First-principles data

NbAs2 (C2/m, No. 12) (started as C2/m) was studied in GGA-PBE, where its closest interatomic contact involving niobium equals 2.679 Å.
Within HSE06@PBE, SnZnCdO4 (Imma, No. 74) is found to have a theoretical direct band gap of 2.057 eV.
Within PBE+D3(BJ), LiBSeTe (Pmm2, No. 25) (remark: doubtful: it includes the strain energy of another functional's geometry) is found to have a heat of formation of -0.22 eV per atom.
Within r²SCAN, ordered FeSe0.5Te0.5 (P-6m2, No. 187) is found to have a density of electronic states g(E) within roughly 0.2 eV on either side of the Fermi level of 0.872 states/eV per atom, an average band velocity magnitude at E_F of 3.157 10⁵ m/s, a spin polarization P close to the Fermi level of -40.37 % and a highest spin moment of any atom of 2.797 μB.
ZnSnS2 (P-6m2, No. 187) was studied in vdW-DF2, where its electron effective mass m* equals 0.27 m_e.
GaIn2Sb3 (Pm, No. 6) (-3% uniaxial strain along [001]) was studied in PET-OMat-S (machine-learned potential), where its E(ε) − E(0) equals 6.255 meV per atom and its uniaxial stress σ (positive in tension) equals -1.936 GPa.
ordered In0.75Ga0.25Se (P3m1, No. 156) (-1% biaxial strain in the (0001) plane) was studied in PBE+D3(BJ), where its mean atomic volume equals 27.8 Å3/atom.
Within PET-OMat-S (machine-learned potential), GaAl2P2As (Cm, No. 8) is found to have an elastic-constant Debye temperature T_D of 432.1 K.